Computed values

| Compound | Functional | Remark | Energy of the substitutional Ge above the most stable state of Ge there [eV] | Energy of the pair of substitutional Ge and a vacancy on Ru sites above the most stable state of Ge there [eV] |
|---|---|---|---|---|
| Ge diffusion in bulk hcp Ru | r2SCAN | this method missed its lab check | 0.00 | 2.39 |